Simulation summary

Mg2SrAsP in P-3m1, No. 164, 2/2 SL; PBEsol; bulk modulus 54 GPa
MoHfSi2C4 in P3m1, No. 156, (0001)-plane biaxial strain: +2%, cell clamped out of plane; r²SCAN; lowest optical-branch frequency at the BZ center (negative for an imaginary mode) 52.84 cm⁻¹
Sn2TiTe6 in P-31m, No. 162; PBEsol+DMFT; computed electronic band gap 0.00 eV
ZrHf3CN3 in Pm-3m, No. 221; SevenNet-l3i5 (machine-learned potential); volume 12.0 Å3/atom